{"compound": "Zn2Al5", "space_group": "C2/m", "system": "(100) surface, 9.4 Å thin film", "method": "MACE-MPA-0 (machine-learned potential)", "γ_surf [J m⁻²]": 0.73}
{"compound": "Ga3NAs2", "space_group": "P3m1", "system": "(11-20) surface, 7.5 Å thin film", "method": "PBE", "γ_surf [J m⁻²]": 0.25}
{"compound": "MgZn3O4", "space_group": "P3m1", "system": "(11-20) surface, 6.5 Å thin film", "method": "PBEsol+D3(BJ)", "remark": "doubtful: it includes the strain energy of another functional's geometry", "γ_surf [J m⁻²]": 1.61}
{"compound": "KAlTe2", "space_group": "I4/mcm", "system": "(101) surface, 10.7 Å thin film", "method": "PBE+D3", "remark": "doubtful: it includes the strain energy of another functional's geometry", "γ_surf [J m⁻²]": 0.48}
{"compound": "Hf2TiC3", "space_group": "Immm", "system": "(001) surface, 4.8 Å thin film", "method": "SevenNet-0 (machine-learned potential)", "γ_surf [J m⁻²]": 3.50}
{"compound": "PdSeS", "space_group": "P212121", "system": "(010) surface, 5.8 Å thin film", "method": "PBEsol", "γ_surf [J m⁻²]": 0.42}
{"compound": "Li2PdAl", "space_group": "F-43m", "system": "(110) surface, 8.6 Å film", "method": "r2SCAN", "remark": "doubtful: it includes the strain energy of another functional's geometry", "γ_surf [J m⁻²]": 1.04}
{"compound": "alpha-quartz germanium dioxide", "space_group": "P3221", "system": "(0001) surface, 5.6 Å thin film", "method": "SevenNet-l3i5 (machine-learned potential)", "γ_surf [J m⁻²]": 1.55}
{"compound": "PbCdS2", "space_group": "R-3m", "system": "(11-20) surface, 6.0 Å film", "method": "PBEsol", "γ_surf [J m⁻²]": 0.58}
{"compound": "C49 TiSi2", "space_group": "Cmcm", "system": "(001) surface, 3.6 Å film", "method": "PET-MAD-S 1.6 (machine-learned potential)", "γ_surf [J m⁻²]": 1.76}
{"compound": "KCaCO3F", "space_group": "P-6m2", "system": "(11-20) surface, 5.2 Å thin film", "method": "vdW-DF-cx", "γ_surf [J m⁻²]": 0.62}
{"compound": "PtPdGeSi", "space_group": "P21/m", "system": "(010) surface, 5.4 Å film", "method": "RPBE", "remark": "doubtful: it includes the strain energy of another functional's geometry", "γ_surf [J m⁻²]": 1.14}
{"compound": "InSn", "space_group": "P63/mmc", "system": "(10-10) surface, 4.0 Å film", "method": "MACE-MPA-0 (machine-learned potential)", "γ_surf [J m⁻²]": 0.37}
{"compound": "chalcopyrite copper indium sulfide", "space_group": "I-42d", "system": "(110) surface, 3.9 Å thin film", "method": "PBEsol+D3", "remark": "doubtful: it includes the strain energy of another functional's geometry", "γ_surf [J m⁻²]": 0.62}
{"compound": "TaSnS2", "space_group": "P63/mmc", "system": "(11-20) surface, 6.6 Å thin film", "method": "r²SCAN+rVV10", "remark": "doubtful: it includes the strain energy of another functional's geometry", "γ_surf [J m⁻²]": 1.28}
{"compound": "Hf3Zr2TiN6", "space_group": "C2/m", "system": "(100) surface, 9.5 Å film", "method": "PBE", "remark": "doubtful: it includes the strain energy of another functional's geometry", "γ_surf [J m⁻²]": 2.62}
{"compound": "Ni2In3", "space_group": "P-3m1", "system": "(0001) surface, 5.4 Å thin film", "method": "PET-OMat-S (machine-learned potential)", "γ_surf [J m⁻²]": 0.86}
{"compound": "GaAl5N6", "space_group": "P31m", "system": "(10-10) surface, 14.1 Å thin film", "method": "SevenNet-l3i5 (machine-learned potential)", "γ_surf [J m⁻²]": 2.22}
{"compound": "rhodium(III) oxide (Rh2O3)", "space_group": "R-3c", "system": "(0001) surface, 9.4 Å thin film", "method": "PBE", "γ_surf [J m⁻²]": 1.19}
{"compound": "InS", "space_group": "Pnnm", "system": "(010) surface, 5.3 Å film", "method": "PBE", "γ_surf [J m⁻²]": 0.64}
{"compound": "MgHgZnS3", "space_group": "P3m1", "system": "(11-20) surface, 4.0 Å film", "method": "RPBE+U", "remark": "doubtful: it includes the strain energy of another functional's geometry", "γ_surf [J m⁻²]": 0.10}
{"compound": "SnGeO4", "space_group": "P21212", "system": "(010) surface, 7.7 Å thin film", "method": "rigid-ion Morse (force field)", "γ_surf [J m⁻²]": 1.83}
{"compound": "Zn4S2SeTe", "space_group": "Cm", "system": "(010) surface, 4.0 Å thin film", "method": "LDA", "remark": "doubtful: it includes the strain energy of another functional's geometry", "γ_surf [J m⁻²]": 0.41}
{"compound": "Ni5Ag2", "space_group": "C2/m", "system": "(100) surface, 5.1 Å thin film", "method": "PET-OMat-S (machine-learned potential)", "γ_surf [J m⁻²]": 1.51}
{"compound": "MoAlB MAB phase", "space_group": "Cmcm", "system": "(001) surface, 9.3 Å film", "method": "PBE", "remark": "doubtful: it includes the strain energy of another functional's geometry", "γ_surf [J m⁻²]": 2.75}
{"compound": "NiPdGe2", "space_group": "Pmn21", "system": "(100) surface, 5.3 Å thin film", "method": "PBE", "γ_surf [J m⁻²]": 1.10}
{"compound": "WMoSi4", "space_group": "Cmmm", "system": "(010) surface, 11.8 Å thin film", "method": "PET-MAD-S 1.6 (machine-learned potential)", "γ_surf [J m⁻²]": 2.11}
{"compound": "PbSnSTe", "space_group": "R3m", "system": "(11-20) surface, 8.8 Å thin film", "method": "PET-MAD-S 1.6 (machine-learned potential)", "γ_surf [J m⁻²]": 0.18}
{"compound": "WMoO4", "space_group": "Cmmm", "system": "(010) surface, 3.5 Å thin film", "method": "PBEsol", "γ_surf [J m⁻²]": 1.50}
{"compound": "Pb5SSe4", "space_group": "I4/mmm", "system": "(110) surface, 12.1 Å film", "method": "PET-OMat-S (machine-learned potential)", "γ_surf [J m⁻²]": 0.13}
{"compound": "rock-salt lutetium bismuthide", "system": "(001) surface, 9.2 Å thin film", "method": "WC", "remark": "doubtful: it includes the strain energy of another functional's geometry", "γ_surf [J m⁻²]": 0.66}
{"compound": "TiPtSi", "space_group": "Pnma", "system": "(001) surface, 7.4 Å thin film", "method": "PET-OMat-S (machine-learned potential)", "γ_surf [J m⁻²]": 2.08}